First-principles data

the Hubbard-I limit (on PBEsol, with multiplets scaled as the lanthanides' are) gives LiNpSb2 [P4/nmm] a f ion's valence in the Hubbard-I limit of 3 and an energy to bring an electron from the filled bands into the f shell, in the Hubbard-I limit of 3.6 eV.